| compound | symmetry | method | excess enthalpy over a mechanical mixture of P-4m2 Cs2MgCdP2 and P-4m2 Cs2MgCdAs2 [meV/atom] |
|---|---|---|---|
| Cs4Mg2Cd2AsP3 | Fmm2 | DFT (PBEsol) | 1.702 |